When Li2O6SbTa (space group R3) (+0.5% biaxial strain in the (0001) plane) is calculated with LDA, the energy relative to the unstrained cell is 0.276 meV/atom and the mean in-plane stress, positive in tension is 1.234 GPa. We ran PBEsol on GeSi3O8 (space group Cmmm) and found that its volume is 8.2 Å³/atom. When BrCsGeI2 (space group Pmmm) (+1.6% biaxial strain in the (001) plane) is calculated with PBEsol, the theoretical band gap is 1.35 eV. We ran PET-OMAD-S (machine-learned potential) on AsBaISr (space group R3m) and found that its bulk modulus is 25 GPa. When BiSbSe3 (space group P21/m) is calculated with PBEsol0, the theoretical smallest direct gap is 0.911 eV. We ran PBEsol on CuInSe2 (space group Amm2) and found that its energy relative to the I-42d order is 60.95 meV/atom. When α-Ti (space group P63/mmc) (+0.8% biaxial strain in the (0001) plane) is calculated with PBE, the density of states within about 0.2 eV of the Fermi level is 1.102 states/eV per atom, the mean Fermi velocity is 2.700 10⁵ m/s, the energy relative to the unstrained cell is 1.351 meV/atom and the mean in-plane stress, positive in tension is 1.509 GPa. We ran PBEsol on AsLiSe2 (space group R-3m) and found that its shear modulus (Hill average) is 32.26 GPa, its Young's modulus (Hill average) is 79.16 GPa, its elastic constant C11 is 110.3 GPa, its elastic constant C12 is 26.74 GPa and its elastic constant C13 is 25.29 GPa. When Fe2MnNi5Pt4 (space group Pmm2) is calculated with PET-OMat-S (machine-learned potential), the formation energy is -0.20 eV/atom. We ran PBEsol on GeSi2 (space group Cm) (-0.8% uniaxial strain along [010]) (remark: doubtful: the gap is so narrow that the bands may be inverted) and found that its mean electron effective mass is 0.28 m_e. We ran PBEsol on Mg3Tm (space group Pm-3m) and found that its density of states within about 0.2 eV of the Fermi level is 2.929 states/eV per atom, its mean Fermi velocity is 1.498 10⁵ m/s, its spin polarisation near the Fermi level is -74.04 % and its largest spin moment on one atom is 1.289 μB. We ran PBE on CuRuTaTi (space group F-43m) (at 2 GPa) and found that its density of states within about 0.2 eV of the Fermi level is 0.791 states/eV per atom and its mean Fermi velocity is 2.643 10⁵ m/s. We ran MACE-MPA-0 (machine-learned potential) on MnCoB2 (space group P21/m) and found that its lowest optical phonon at the zone centre (negative if imaginary) is 193.8 cm⁻¹. When Al2PAs (space group P-4m2) is calculated with PBEsol, the density is 3.065 g/cm³, the mean distance to the nearest neighbour is 2.400 Å, the lattice constant a is 3.943 Å, the lattice constant c is 5.572 Å and the mean distance from the Al site to its 4 nearest neighbours is 2.414 Å. When Ga2Al2B3As7 (space group I-4m2) is calculated with PET-MAD-S 1.6 (machine-learned potential), the lowest optical phonon at the zone centre (negative if imaginary) is 60.41 cm⁻¹. When AlCr2CuSe6 (space group R3) is calculated with LDA, the density of states within about 0.2 eV of the Fermi level is 0.542 states/eV per atom, the spin polarisation near the Fermi level is 53.20 % and the largest spin moment on one atom is 2.921 μB.